Within rev-vdW-DF2//r2SCAN+rVV10, the reaction O-H* + RuO4 → O-RuO3(OH)* on dried amorphous SiO2, with strained, exposed Si and 1.4 free OH per nm² (1.45 nm² cell) (remark: r2SCAN+rVV10 missed its lab check on barriers; one patch of a glass that a learned potential made; the slab has a lower form) is found to have an activation barrier from the adsorbed state of 1.37 eV and an ETS − E(separated reactants) of 0.73 eV.
The reaction C3H7Cl2Si* + H* → C3H8 + Cl2Si* at a full inhibitor layer of trichloro(propyl)silane (bound by Si(nPr)Cl3 + H* → SiC3H7Cl2* + HCl; 2.5 per nm²) on amorphous HfO2 with 6.7 OH per nm² (1.19 nm² cell) was studied in ωB97M-V//r2SCAN+rVV10 (remark: r2SCAN+rVV10 missed its lab check on layers' densities and losses; a lower path may exist; one patch of a glass that a learned potential made), where its Ea equals 2.52 eV.